Task: estimate the r2SCAN result for Zr3NbN4 (C2/m, #12).
Answer: magnetic moment per atom 0.00 μ_B/atom